| compound | symmetry | system | functional | conduction band minimum below the vacuum level [eV] |
|---|---|---|---|---|
| HgZn3S4(11-20) surface | P3m1 | 7.7 Å slab | PBEsol | 4.14 |
| HgIn2PbCl4(010) surface | C2/m | 8.7 Å slab | HSE06 | 2.83 |